Calculated properties

Formula & Symmetry & Case & Functional & Remark & Result \\
\hline
gas-phase abstraction Ru(CH2CHCH2)2(cod) + H → Ru(cyclo[CH2CH2CHCHCH2CHCHCH])(CH2CHCH2)2 + H2 & - & cod: 1,5-cyclooctadiene & transition-state theory with Eckart tunneling on PBE0-D3(BJ)//ωB97X-D3(BJ) & not checked against measurements & decadic logarithm of the reaction rate constant in cm³ per molecule per second at 100 °C in the high-pressure limit -10.9; decadic logarithm of the reaction rate constant in cm³ per molecule per second at 200 °C in the high-pressure limit -10.8; decadic logarithm of the reaction rate constant in cm³ per molecule per second at 300 °C in the high-pressure limit -10.7; decadic logarithm of the reaction rate constant in cm³ per molecule per second at 400 °C in the high-pressure limit -10.6 \\
Lu-doped ZnO (P63mc, 1.39% of Zn sites substituted, 5.9×10²⁰ cm⁻³) & - & without spin-orbit coupling, periodic arrangement of neutral dopant atoms, undoped bulk r2SCAN cell dimensions & r²SCAN & the same calculation in HSE06 missed its lab check & optical bandgap increase with E$_F$ raised rigidly in the undoped host bands to give the same electron count 0.956 eV; optical effective mass m*$_{opt}$ from rigidly filling the undoped host's conduction band with as many electrons 0.395 m_0; bare plasma frequency ω$_p$ of the pristine host under rigid-band n-type doping to the same carrier density 1.43 eV \\
bixbyite In$_2$O$_3$ & - & Zn substitutional on In paired with a Ti substitutional on In (ZnIn–TiIn), charge +1, spin 1/2, on the In site with 6 O at a mean 2.19 Å and the In site with 6 O at a mean 2.19 Å, about C1 symmetry, nucleus: In with 6 O at 2.15 to 2.19 Å, 2.16 Å from the atom with the most spin & r2SCAN on HSE06 geometries & a lower, rearranged state exists; the isotropic part lacks core polarization & indium-115 isotropic HFC constant -119 MHz; ¹¹⁵In dipolar hyperfine coupling T (A∥ = A$_{iso}$ + 2T) -3.33 MHz \\
wurtzite AlN & P63mc & Zr on Al's site next to Zr on Al's site, charge -2, atom: Zr with 5 N at 2.14 to 2.73 Å and 1 Zr at 2.74 Å, part of the defect & PBEsol ΔSCF on r2SCAN geometries & such values missed their lab check, which had only other elements; less sure, as charge may have moved towards the hole & Zr 3d binding energy minus that of zirconium substituting for aluminum in charge state +1 -4.22 eV \\
a free-standing (0001) film of 7 cation layers cut from wurtzite (P63mc) ZnO & - & 2×2 cell, with 2 × (OH⁻ added on the positive face and H⁺ added on the negative face), doped with 1 In for Zn and 1 N for O per 36 Å² cell, dopants in the outermost cation layer at the polarization's positive face & LDA on r2SCAN+rVV10 geometries & not checked against measurements & solution energy (taking up bixbyite In2O3 and NH3 and giving off wurtzite ZnO and H2O) 1.119 eV per In \\
WCl5 adsorbed on bare GaN(10-10) & - & coverage 1.01 per nm², intact & HSE06-D3//r2SCAN+rVV10 & not checked against measurements; at best metastable, as a reacted form is lower in r2SCAN+rVV10 & ΔE$_{ads}$ (negative means binding) -4.80 eV \\
gaseous C6H5Br & - & name: bromobenzene & G0W0@ωB97X-D3(BJ)//ωB97X-D3(BJ) & - & binding energy of occupied level 7 counted down from the HOMO, degenerate levels counted once 13.3 eV; binding energy of occupied level 8 counted down from the HOMO, degenerate levels counted once 14.4 eV; binding energy of occupied level 9 counted down from the HOMO, degenerate levels counted once 15.0 eV; binding energy of occupied level 10 counted down from the HOMO, degenerate levels counted once 15.6 eV; binding energy of occupied level 11 counted down from the HOMO, degenerate levels counted once 15.9 eV; binding energy of occupied level 12 counted down from the HOMO, degenerate levels counted once 17.6 eV \\
Si(100)-(2×1) with a monolayer of hydrogen (one H on every dimerized Si) & - & reaction Si-H* + BCl3 → Si-Cl* + BHCl2 (ligand's swap with surface hydrogen), simulation box cross-sectional area: 1.18 nm2 & transition-state theory on HSE06-D3(BJ)//r2SCAN+rVV10 with a CCSD(T) cluster correction & not checked against measurements & log10 of the reaction rate per free site (s⁻¹) from the gas phase at 1 Torr and 100 °C -5.4; log10 of the reaction rate per free site (s⁻¹) from the gas phase at 1 Torr and 200 °C -4.0; log10 of the reaction rate per free site (s⁻¹) from the gas phase at 1 Torr and 300 °C -3.0; log10 of the reaction rate per free site (s⁻¹) from the gas phase at 1 Torr and 400 °C -2.3; lg(k/s⁻¹) for passage over the barrier from the adsorbed state at 100 °C 1.4; lg(k/s⁻¹) for passage over the barrier from the adsorbed state at 200 °C 3.5 \\